* hexagonal MoTeS (P63mc): r2SCAN+rVV10 calculated smallest direct gap 1.46 eV, calculated band gap in the presence of spin-orbit coupling 0.58 eV
* monoclinic RhPoBr (C2/m): r2SCAN+rVV10 calculated smallest direct gap 0.76 eV, calculated band gap in the presence of spin-orbit coupling 0.55 eV
* rhombohedral Cd3MnCl8 (R-3m): r2SCAN+U+rVV10 calculated smallest direct gap 3.52 eV
* Y(SH)2Cl (P21/m): r2SCAN+rVV10 calculated smallest direct gap 2.58 eV
* monoclinic Tl2UO2F4 (C2/m): r2SCAN+rVV10 calculated smallest direct gap 2.37 eV, calculated band gap in the presence of spin-orbit coupling 2.21 eV
* orthorhombic BaGeO3 (P212121): r2SCAN meta-GGA calculated smallest direct gap 4.48 eV
* Na2Mg2NiH6 (Pnma): r2SCAN meta-GGA calculated smallest direct gap 1.96 eV
* triclinic NiV2O6: r2SCAN+U calculated smallest direct gap 2.25 eV
* KHICl (Pm): r2SCAN+rVV10 calculated smallest direct gap 4.44 eV, calculated band gap in the presence of spin-orbit coupling 4.20 eV
* Bi2O2Se (C2/c): r2SCAN+rVV10 calculated smallest direct gap 1.54 eV, calculated band gap in the presence of spin-orbit coupling 1.09 eV
* ZnBeTe2 (I-42d): r2SCAN+rVV10 calculated smallest direct gap 2.41 eV, calculated band gap in the presence of spin-orbit coupling 2.03 eV
* hexagonal Dy3AgGeS7 (P63): r2SCAN meta-GGA (remark: 4f levels left out) calculated smallest direct gap 2.32 eV
* orthorhombic Bi2OSCl2 (Pmc21): r2SCAN+rVV10 calculated smallest direct gap 2.75 eV, calculated band gap in the presence of spin-orbit coupling 2.21 eV
* Ag6Mo10O33 (P-1): r2SCAN meta-GGA calculated smallest direct gap 2.06 eV
* rhombohedral Y2GeI2 (R-3m): r2SCAN+rVV10 calculated smallest direct gap 0.78 eV, calculated band gap in the presence of spin-orbit coupling 0.27 eV
* tetragonal Ba2CoSi2O7 (P-421m): r2SCAN+U calculated smallest direct gap 3.94 eV